Simulation summary

Formula & Symmetry & Case & Theory & Remark & Isotropic ⁷³Ge hyperfine constant [MHz] & b(⁷³Ge) (hyperfine tensor with A∥ = a + 2b) [MHz] \\
\hline
zinc-blende SiGe & F-43m & Ni on Si's site, an ordered alloy, charge +1, spin 1/2, about C3v symmetry, nucleus: Ge with 1 Ni at 2.34 Å and 3 Si at 2.39 to 2.43 Å, 2.34 Å from the atom with the most spin, mean of 3 alike & HSE & sensitive to the k-mesh; rough, as it's sensitive to the k-mesh; the isotropic part lacks core polarization & -14.4 & -1.09 \\
germanium (Ge) & - & interstitial Zn atom, at the measured lattice, charge +1, spin 1/2, about Td symmetry, nucleus: Ge with 4 Ge at 2.45 to 2.51 Å and 1 Zn at 2.57 Å, 2.57 Å from the atom with the most spin, mean of 4 alike & HSE & probably depends on the cell's size; the isotropic part lacks core polarization & -32.9 & 0.34 \\
quartz-type germanium(IV) oxide & - & complex of an Y dopant on a Ge site and an interstitial H atom, charge +1, spin 1/2, about C1 symmetry, nucleus: Ge with 4 O at 1.72 to 1.79 Å, 1.79 Å from the atom with the most spin & r2SCAN on HSE06 geometries & a lower, rearranged state exists; the isotropic part lacks core polarization & 24.7 & 0.47 \\